Calculated properties

rev-vdW-DF2 predicts that monoclinic Cu7GeO8 (space group Cm, #8) has a mean first-shell distance at the Cu site of 2.069 Å.

DFT-PBEsol predicts that monoclinic Cu4SiCS6 (space group C2, #5) has a mean first-shell distance at the Cu site of 2.322 Å.

DFT-PBE gives Cu3CdGe4O8 (space group Pm) a mean first-shell distance at the Cu site of 2.169 Å.